DFT results

uncovered W(110) vs. NH2/NH-terminated amorphous Si3N4 (4.3 and 4.3 per nm² respectively), initial uptake of HfCl4 after the inhibitor dichlorodimethylsilane (100 Pa; a layer with a one-molecule gap in each cell wherever it stays), at 10 Pa precursor by transition-state theory on optB88-vdW//r2SCAN+rVV10 (no better than guessing on published processes) (remark: r2SCAN+rVV10 missed its lab check on sticking probabilities; first steps on ideal surfaces, not a film's selectivity; one patch of a glass that a learned potential made; the limits are for a further step that takes 1 s or no time; the slab has a lower form; this approach missed its lab check on selectivity; uptake on Si3N4 is rough; uptake on W(110) may be too high) -> lower limit of log10 of the uptake-rate ratio W(110)/Si3N4 at 250 °C 0.0, upper end of the range of log10(rate on W(110) / rate on Si3N4) for uptake at 250 °C 1.4